Formula  Symmetry  Method  Axial thermal expansivity (1/a)(da/dT) at room temperature [ppm/K]  Thermal expansion coefficient along the b axis at room temperature [ppm/K]  Axial thermal expansivity αc at room temperature [ppm/K]
tetragonal zirconium silicon telluride (ZrSiTe)  P4/nmm  r²SCAN+rVV10  7.5  7.5  24.0